Computed values

compound	space group	system	theory	remark	result
manganese gallium sulfide	No. 82	+3% equibiaxial strain in (001)	DFT (r2SCAN)	-	softest optical mode frequency at q = 0 (negative if unstable) 107.3 cm-1
Ti3Ta2NbW3Al3	No. 35	-	hybrid DFT (HSE06)	-	formation energy from the elements -0.26 eV per atom
In6NP5	No. 25	-	PET-OMat-S (machine-learned potential)	-	formation energy from the elements -0.13 eV per atom
ScSbSeTe2	No. 12	-	optB88-vdW	doubtful: it includes the strain energy of another functional's geometry	formation energy from the elements -0.83 eV per atom
SnGe5S2Te4	No. 8	uniaxial strain ∥ [100]: -1%	DFT (PBEsol)	-	softest optical mode frequency at q = 0 (negative if unstable) 43.76 cm-1
NiAgIn	F-43m	-	DFT (PBEsol)	-	ρ(300 K) 5.6 micro-ohm cm
SrScAg2	No. 123	-	DFT (r2SCAN)	-	volume per atom 24.2 Å^3/atom
K2PtS2	No. 71	-	hybrid DFT (HSE06)	-	calculated energy band gap 2.39 eV
Ba2Sr2Bi2O	No. 139	-	MACE-MPA-0 (machine-learned potential)	-	polycrystalline shear modulus in the Voigt-Reuss-Hill approximation 18.77 GPa; Hill-averaged Young's modulus 47.74 GPa; elastic tensor component C11 65.75 GPa; elastic tensor component C12 15.25 GPa; elastic tensor component C13 23.53 GPa; elastic tensor component C33 57.12 GPa
Nb2Ag	No. 139	-	LAK	-	volume per atom 19.2 Å^3/atom
Ta3V3Se4	No. 38	-	hybrid DFT (HSE06)	doubtful: it includes the strain energy of another functional's geometry	formation energy from the elements -0.58 eV per atom
Na3TaS4	P-43m	-	DFT-LDA	-	calculated minimum direct band gap 3.305 eV
PdNiGe	No. 129	+0.75% equibiaxial strain in (110)	DFT (r2SCAN)	-	volume per atom 13.6 Å^3/atom
Hf3Se	No. 63	-	WC	doubtful: it includes the strain energy of another functional's geometry	formation energy from the elements -0.62 eV per atom
Ti3HfC3N	No. 38	-	SevenNet-l3i5 (machine-learned potential)	-	softest optical mode frequency at q = 0 (negative if unstable) 166.3 cm-1
NbTa2	Fd-3m	on the lattice of ZrTa2	DFT (PBEsol)	-	electronic DOS in a window of about ±0.2 eV centered on the Fermi energy 1.380 states/eV per atom; unscreened plasma energy averaged over polarisation directions 3.446 eV; orientationally averaged ρλ figure of merit 10.77 10⁻¹⁶ Ω m²
K4H2ClBr	No. 10	+3% equibiaxial strain in (001)	hybrid DFT (HSE06)	-	lattice parameter a 7.734 Å; b-axis length 4.462 Å; unit-cell parameter c 7.440 Å; density 1.887 g/cc; average nearest-neighbor distance 3.049 Å; shortest center-to-vertex distance in the K coordination polyhedron 2.984 Å
MgYSn2	P4/mmm	+2.25% shear strain between [001] and [110]	hybrid DFT (HSE06)	-	electronic DOS in a window of about ±0.2 eV centered on the Fermi energy 0.454 states/eV per atom; mean carrier speed at the Fermi energy 6.944 10⁵ m/s; strain energy 1.018 meV atom⁻¹; τ 0.447 GPa
2H-niobium(IV) sulfide	No. 194	-	GFN1-xTB (tight binding)	doubtful: it relaxed to a cell whose proportions differ from the given one's by over 8%	volume per atom 15.6 Å^3/atom
LiTeF6	No. 225	-	r²SCAN+D3(BJ)	-	calculated energy band gap 0.00 eV
In2Ga3P2As3	Imm2	+1% biaxial strain in the (001) plane	PET-MAD-S 1.6 (machine-learned potential)	-	strain energy 1.517 meV atom⁻¹; half-trace of the in-plane stress tensor (compression negative) 0.971 GPa
Au2ZnSnS3Te	No. 8	-	WC	-	electronic DOS in a window of about ±0.2 eV centered on the Fermi energy 0.204 states/eV per atom
NbRu4Zn2Ge	No. 123	-	HSEsol	-	electronic DOS in a window of about ±0.2 eV centered on the Fermi energy 0.470 states/eV per atom
ZnFe7N2	No. 139	-	DFT (PBEsol)	-	bulk modulus B0 190 GPa